Calculated properties

Q: What does HSE give for MgGeN2 (magnesium germanium nitride) in I-42d?
A: The valence band complexity factor Nv*K* from HSE06 is 1.1, the minimum effective mass of holes over all directions at the HSE06 level is 0.68 m_e, the maximum effective mass of holes over all directions with the HSE06 hybrid functional is 1.22 m_e, the minimum same-k energy spacing between the topmost valence band and the next near the valence band maximum in HSE06 is 0.11 eV, the assured HSE06 complexity factor for holes is 1.1 and the assured m*_DOS,h (HSE06) is 1.05 m_e.

Task: estimate the r²SCAN result for Pd2Sn in Pnma.
Answer: B0 144 GPa

Task: estimate the r2SCAN+rVV10 result for SnZnCs2Se4 in C2/c.
Answer: B0 25 GPa

Task: estimate the r2SCAN+rVV10 result for BeTe (beryllium telluride) in P63mc.
Answer: volumetric mass density 5.04 g cm⁻³, signed distance to the hull of all other phases (positive above) -457 meV atom⁻¹ and cohesion energy 3.64 eV per atom
In experiments on BeTe (F-43m), the cohesive energy is 661 kJ/mol (heats of formation). In experiments on BeTe (zincblende, F-43m), the density is 5.09 g/cm³ (calculated (X-ray) density).

Q: What does RPBE give for the (010) surface of Ta3Co3GaSb2 in Imm2 (slab: large)?
A: The DFT-RPBE adsorption energy E_ads of H is -0.98 eV, the DFT-RPBE adsorption energy E_ads of N is -1.27 eV and the ΔE_H* − ΔE_N* (RPBE) is 0.29 eV.

Q: What does r²SCAN give for CdFe3 in P42/mcm?
A: The elastic shear modulus is 35 GPa and the E is 96 GPa.

Q: What does r2SCAN+U+rVV10 give for the (100) facet of CuAgO2 in C2/m?
A: The surface energy γ is 0.56 J/m^2.

Q: What does r2SCAN+U+rVV10 give for Cu9O10 in P-1?
A: The net magnetic moment μ is 0.00 μB/atom.

Q: What does r²SCAN give for Mo2OS3 in Cm?
A: The enthalpy of formation is -1.20 eV per atom.

Task: estimate the the study of a defect (r2SCAN+rVV10, against HSE06's band edges) result for the point defect H_i in ordered Ga0.375Al0.625Sb in P-4.
Answer: mid-gap defect formation energy in the most favourable chemical-potential limit 1.64 eV

Task: estimate the r²SCAN result for NiTb4Li in Cmc21.
Answer: volume per atom 26.2 A^3/atom

Q: What does r²SCAN give for Mn4GeSe8 in F-43m?
A: The net magnetic moment μ is 1.16 μB/atom.